crystal  space group  case  theory  remark  effective mass of electrons [m0]
Pb3Hg2S5  C2/m  -  DFT (r2SCAN)  -  0.21
ZnSnO2  P4mm  -  rev-vdW-DF2  -  0.34
HfZrSe4  -  two-dimensional (2D) nanosheet, isotropic in-plane strain of +3%  DFT-PBE  doubtful  0.36
HfSnO4  Pmma  -  DFT-PBEsol  -  0.80
GeSi2O6  C222  -  DFT (LDA)  -  0.68
Li2TaNbO6  C2  +0.75% biaxial strain in the (001) plane  DFT-PBE  doubtful  3.36
CdBe3Te4  Cm  -  DFT-PBEsol  -  0.43
ZnPbS2  P-6m2  -  rev-vdW-DF2  doubtful  0.22
Mg3S2Te  P3m1  -  DFT-PBE  -  0.24
B2NP  P-6m2  -  rev-vdW-DF2  -  0.29
hafnium tetrachloride (HfCl4)  P2/c  -  rev-vdW-DF2  -  2.30
BaCaTi2O6  P4mm  -  DFT-PBEsol  doubtful  0.59